Computed values

Q: What does r2SCAN+rVV10 give for BiKNaRb in P6$_3$mc, hexagonal?
A: The m$_h$ (∥ ab) is 1.5 m₀ and the effective mass of holes in the c direction is 3.6 m₀.

Task: estimate the r²SCAN result for BeRbRhSe$_3$ in Cmcm, orthorhombic.
Answer: effective mass of holes in the c direction 0.75 m₀, a-axis hole effective mass 2.9 m₀ and b-axis hole effective mass 26 m₀

Q: What does r2SCAN+rVV10 give for GdI$_6$LiNa$_2$ in C2, monoclinic?
A: The hole effective mass at 8° from the normal to the bc plane is 1.4 m₀, the b-axis hole effective mass is 1.7 m₀ and the hole eff. mass (8° from c) is 2.3 m₀.

Task: estimate the r2SCAN+rVV10 result for Cs6H2BrF3 in C2/m.
Answer: b-axis hole effective mass 8.5 m₀ and hole mass 2° off the ab-plane normal 34 m₀

Task: estimate the r2SCAN+U result for CsF$_6$InNi in Imma, orthorhombic.
Answer: a-axis hole effective mass 1.8 m₀

Q: What does r²SCAN give for CaSnSr in P-62m, hexagonal?
A: The m$_h$ (∥ ab) is 1.9 m₀ and the effective mass of holes in the c direction is 0.042 m₀.

Task: estimate the r2SCAN+rVV10 result for F$_7$RbSb$_2$ in P2$_1$/c, monoclinic.
Answer: b-axis hole effective mass 1.1 m₀ and effective mass of holes in the c direction 17 m₀

Task: estimate the r²SCAN result for LiPtRhO4 in Imma.
Answer: a-axis hole effective mass 2.9 m₀, effective mass of holes in the c direction 5.3 m₀ and b-axis hole effective mass 7.1 m₀

Q: What does r2SCAN+U give for SrNi$_2$V$_2$O$_8$·2H$_2$O in C2/m, monoclinic?
A: The b-axis hole effective mass is 1.9 m₀, the hole effective mass at 2° from the normal to the bc plane is 3.4 m₀ and the hole eff. mass (2° from c) is 9.1 m₀.

Q: What does r²SCAN give for KZr(HPO4)(PO4) in P2/c?
A: The b-axis hole effective mass is 4.2 m₀, the hole effective mass at 16° from [10−1] is 14 m₀ and the hole effective mass at 18° from [101] is 35 m₀.

Task: estimate the r2SCAN+rVV10 result for NbF$_4$ (niobium tetrafluoride) in I4/mmm, tetragonal.
Answer: m$_h$ (∥ ab) 3.7 m₀

Q: What does r2SCAN+rVV10 give for Ba6Sb3P in P21/c?
A: The b-axis hole effective mass is 2.6 m₀, the hole eff. mass (5° from a) is 3.4 m₀ and the hole mass 5° off the ab-plane normal is 4.1 m₀.